First-principles data

Calculations on the (100) surface of TiS (space group I41md) (11.2 Å film) with PBEsol (remark: doubtful: the gap is so narrow that the bands may be crossed or inverted) yield a calculated Eg (direct) of 0.084 eV.
Calculations on the (11-20) surface of ZnWN2 (space group P63/mmc) (5.8 Å film) with r2SCAN+SOC yield a calculated Eg (direct) of 0.251 eV.
With HSE06, we obtain for the (100) surface plane of Cu2 Mg1 Se4 Si1 (space group I-42m, No. 121) (d_slab = 11.3 Å) a calculated Eg (direct) of 2.052 eV.
Calculations on the (311) surface plane of fluorite CaF2 (d_slab = 6.5 Å) with HSE06 yield a calculated Eg (direct) of 8.128 eV. In experiments on bulk CaF2 (fluorite, Fm-3m), the smallest direct gap is 11.7 eV (single crystal, Γ15-Γ1 interband transition, above exciton peak, reflection spectra).
Calculations on the (010) surface plane of Ag1 Nb1 Rb2 S4 (space group Fddd, No. 70) (d_slab = 16.9 Å) with HISS+SOC yield a calculated Eg (direct) of 2.935 eV.
With HSE06, we obtain for the (001) surface plane of Co1 P1 Se1 (space group P213, No. 198) (d_slab = 11.0 Å) a calculated Eg (direct) of 1.065 eV.
Calculations on a (110)-oriented slab of ordered AlP0.5As0.5 (ca. 8 Å thick, outermost arsenic exchanged for nitrogen) with HSE06 yield a calculated Eg (direct) of 1.940 eV.
Calculations on the (110) surface plane of Te1 Zn1 (space group F-43m, No. 216) (d_slab = 4.3 Å) with HSE06@PBE yield a calculated Eg (direct) of 3.232 eV. As measured, bulk Te1 Zn1 (F-43m) has a band gap of 2.3 eV (300 K).
With HSE06, we obtain for the (110) surface plane of Pd1 Sr1 Te1 (space group I41md, No. 109) (d_slab = 9.4 Å) a calculated Eg (direct) of 1.097 eV.
Calculations on the (100) surface plane of ordered RbCl0.8I0.2 (space group C2/m, No. 12) (d_slab = 20.5 Å) with HSE12s yield a calculated Eg (direct) of 4.003 eV.
Calculations on Hg1 Se2 Te1 (space group C2/m, No. 12) with evGW0@r2SCAN yield a calculated Eg (direct) of 1.245 eV.
With HSE06, we obtain for the (100) surface plane of ordered In0.4Al0.6Sb (space group I-4m2, No. 119) (d_slab = 4.5 Å) a calculated Eg (direct) of 1.789 eV.